Calculated properties

derived from the RPA on the spins' coupling (on r²SCAN+U's orbitals) run on MnSe (P63mc) finished: lead of the best antiparallel order over parallel spins by the RPA = 57 meV per magnetic atom